formula	space group	theory	result
YCo₂B₂	I4/mmm, No. 139	r2SCAN	single-crystal elastic constant C11 359 GPa; single-crystal elastic constant C12 99.3 GPa; single-crystal elastic constant C13 77.8 GPa; single-crystal elastic constant C33 213 GPa; single-crystal elastic constant C44 101 GPa; single-crystal elastic constant C66 162 GPa
Ti₃Zn₃N	Fd3̄m, No. 227	r2SCAN	single-crystal elastic constant C11 290 GPa; single-crystal elastic constant C12 81.5 GPa; single-crystal elastic constant C44 97.4 GPa
TiV₄Ru₅	P4/mmm, No. 123	r2SCAN	single-crystal elastic constant C11 385 GPa; single-crystal elastic constant C12 171 GPa; single-crystal elastic constant C13 174 GPa; single-crystal elastic constant C33 383 GPa; single-crystal elastic constant C44 100 GPa; single-crystal elastic constant C66 99.5 GPa
C₇H₁₀F₆O₃	P2₁, No. 4	r2SCAN+rVV10	single-crystal elastic constant C46 1.2 GPa
Mg₄Rh₂PdAu	R3̄m, No. 166	r2SCAN	single-crystal elastic constant C11 207 GPa; single-crystal elastic constant C12 76.8 GPa; single-crystal elastic constant C13 65.8 GPa; single-crystal elastic constant C33 218 GPa; single-crystal elastic constant C44 54.0 GPa; single-crystal elastic constant C14 -15.0 GPa
Cs₂Cu₃TiF₁₂	P2₁/c, No. 14	r2SCAN	single-crystal elastic constant C11 55.7 GPa; single-crystal elastic constant C12 20.5 GPa; single-crystal elastic constant C13 20.1 GPa; single-crystal elastic constant C22 68.7 GPa; single-crystal elastic constant C23 17.5 GPa; single-crystal elastic constant C33 61.9 GPa
tetrachlorosilane	P2₁/c, No. 14	r2SCAN+rVV10	single-crystal elastic constant C11 14.8 GPa; single-crystal elastic constant C12 5.0 GPa; single-crystal elastic constant C13 3.4 GPa; single-crystal elastic constant C22 14.0 GPa; single-crystal elastic constant C23 5.2 GPa; single-crystal elastic constant C33 14.6 GPa
Sc₂NiGa₃	Cm, No. 8	r2SCAN	single-crystal elastic constant C46 4.7 GPa
Cs₂NaAsO₄	P2₁/m, No. 11	r2SCAN	single-crystal elastic constant C11 68.9 GPa; single-crystal elastic constant C12 12.0 GPa; single-crystal elastic constant C13 28.8 GPa; single-crystal elastic constant C22 72.6 GPa; single-crystal elastic constant C23 21.8 GPa; single-crystal elastic constant C33 62.2 GPa
Sc₄RhAg₃	P4/mmm, No. 123	r2SCAN	single-crystal elastic constant C11 122 GPa; single-crystal elastic constant C12 93.1 GPa; single-crystal elastic constant C13 87.6 GPa; single-crystal elastic constant C33 120 GPa; single-crystal elastic constant C44 45.8 GPa; single-crystal elastic constant C66 41.2 GPa
CsAuSe₃	C2/c, No. 15	r2SCAN+rVV10	single-crystal elastic constant C11 40.3 GPa; single-crystal elastic constant C12 8.9 GPa; single-crystal elastic constant C13 19.9 GPa; single-crystal elastic constant C22 27.3 GPa; single-crystal elastic constant C23 12.5 GPa; single-crystal elastic constant C33 26.2 GPa
YRuGa₃	Pm3̄m, No. 221	r2SCAN	single-crystal elastic constant C11 184 GPa; single-crystal elastic constant C12 89.8 GPa; single-crystal elastic constant C44 82.5 GPa
SrTeO3	P21/c	r2SCAN	single-crystal elastic constant C11 81.0 GPa; single-crystal elastic constant C12 26.0 GPa; single-crystal elastic constant C13 15.1 GPa; single-crystal elastic constant C22 127 GPa; single-crystal elastic constant C23 22.0 GPa; single-crystal elastic constant C33 109 GPa
CaLaCrWO₆	Pc, No. 7	r2SCAN+U	single-crystal elastic constant C11 268 GPa; single-crystal elastic constant C12 185 GPa; single-crystal elastic constant C13 115 GPa; single-crystal elastic constant C22 259 GPa; single-crystal elastic constant C23 108 GPa; single-crystal elastic constant C33 348 GPa
MgPd₂Si₂	Fmmm, No. 69	r2SCAN	single-crystal elastic constant C11 177 GPa; single-crystal elastic constant C12 97.3 GPa; single-crystal elastic constant C13 106 GPa; single-crystal elastic constant C22 127 GPa; single-crystal elastic constant C23 129 GPa; single-crystal elastic constant C33 201 GPa
Ti₂NbGa	Cmcm, No. 63	r2SCAN	single-crystal elastic constant C44 55.3 GPa; single-crystal elastic constant C55 71.8 GPa; single-crystal elastic constant C66 56.3 GPa